Computed values

1. Sc₃YO₆ [P2₁/m, No. 11], chlorine on the oxygen site, crystallographic site 2e, x/a = 0.12, y/b = 0.25, z/c = 0.96: r²SCAN with HSE06 band edges (+/0) CTL above the VBM 4.23 eV, (+/0) CTL below the CBM 0.04 eV
2. monoclinic ZrO₂, complex formed by magnesium on the zirconium site and magnesium on the zirconium site: PBE0 binding energy of the complex for Mg_{Zr}′′ + Mg_{Zr}× → (Mg_{Zr}–Mg_{Zr})′′ (positive = bound) 0.58 eV, binding energy of the complex for Mg_{Zr}′′ + Mg_{Zr}′′ → (Mg_{Zr}–Mg_{Zr})′′′′ (positive = bound) -0.60 eV